Simulation summary

crystal, space group, functional, B0 [GPa]
Mg3CdPo4, P-43m, r2SCAN+rVV10, 34